Simulation summary

GaRh2Sc4 (0001) (R-3m, No. 166), d_slab = 21.8 Å
functional: DFT-LDA
remark: doubtful: it includes the strain energy of another functional's geometry
E_surf: 1.23 J m-2

La2OSe2 (100) (Cmc21, No. 36), d_slab = 8.3 Å
functional: DFT-LDA
remark: doubtful: it includes the strain energy of another functional's geometry
E_surf: 0.99 J m-2